Compound & System & Theory & Remark & Result \\
\hline
rock salt GaN with Be on 12.5% of the cation sites and Hf on 12.5% of the cation sites & stress-free, one quasi-random Ga36Be6Hf6N48 cell & LDA & not checked against measurements & cell parameter a 4.230 angstrom \\
bond-breaking attack by aqueous H₂O₂, whose O–O bond stays intact, on the Hf–O bond of the Hf-silicate model cluster HfF₃–OSi(OH)₃ & 3 extra explicit H2O, [etchant] = 1 M, incoming ligand coordinates to the metal first & LC-ωPBE-D3(BJ)/SMD//B3LYP-D4 & this method missed its lab check; includes the metal's uptake of water; the metal may hold too few waters; forms with a further bridge, which can be much lower, were left out & free energy of the second transition state (2 hydrogen transfers) with respect to the isolated reactants at 25 °C -36.0 kJ/mol; ΔG‡ for Hf-O bond cleavage via TS3 measured from the separated reactants at 25 °C -27.5 kJ/mol \\
amorphous HfO₂ film on amorphous In₃GaZn₂O₈ & Zn atom (bonded to 4 O at 1.89 to 1.99 Å; 2.2 Å from the defect's centre; 5.0 Å into the amorphous In3GaZn2O8 from the interface) at interstitial H (charge +1; 3.2 Å into the amorphous In3GaZn2O8 from the interface) in a stack & HSE06 & one small model of the interface & ground-state Zn partial charge from intrinsic atomic orbitals 1.53 e \\
interstitial Ag in amorphous Si₄O₅N₂ & averaged over cells with only the lowest-energy site of each counted & HSE06 on r2SCAN geometries & not checked against measurements; a learned potential made the glass; charge or spin leaves the guest in some cells; inside a band & (+1/+2) defect level above the top of the valence band -0.24 eV \\
fluorine ingress at the (100) face of rhodium & 10.4 fluorine adatoms per square nanometer (6 per cell), all left on the surface but the most weakly bound, which moves from its best surface site to its best buried site no deeper than 2.15 Å & BEEF-vdW on rescaled rev-vdW-DF2 geometries & not checked against measurements; the saddle leads to a state with another adatom moved & overall activation energy (no ZPE) 2.32 eV \\
bare Mo(110) & adsorbed product of the step Ti(NMe2)3* → Ti(NMe2)2* + NMe2* (earlier: Ti(NMe2)4 dissociates at its bond to NMe2), coverage 0.89 per nm² & r2SCAN on r2SCAN+rVV10 geometries & the product may have lower forms & work function of the adsorbate-covered surface 3.05 eV \\
attack of HF(aq) that breaks the Si–N bond of Si(OH)₃-NH₂ (a cluster representing silicon nitride) & associative path, 1 extra explicit water, 1 M etchant & ωB97M-V/SMD//B3LYP-D4 & this method missed its lab check; another of the molecules may react from a side branch more easily; ωB97M-V's Si-N barriers are far below those from measured etch rates & in vacuo electronic energy contribution to the free energy of activation at 25 °C 12.0 kJ/mol; implicit solvation contribution to the free energy barrier at 25 °C -40.3 kJ/mol; ZPE correction to the activation free energy at 25 °C 15.9 kJ/mol; finite-temperature enthalpy correction to the Gibbs free energy barrier (without ZPVE) at 25 °C -3.0 kJ/mol; entropy correction (-TΔS) to the Gibbs activation energy at 25 °C 46.5 kJ/mol \\
perovskite-structured PbTiO₃ & epitaxial (110) film, +2% in-plane biaxial strain, P1 symmetry, axes apc ≤ bpc & LDA & not checked against measurements; one mode may be slightly unstable & site-averaged Ti polar displacement δa 0.058 angstrom; site-averaged Ti polar displacement δb 0.194 angstrom; mean Ti polar displacement along the c axis 0.179 angstrom \\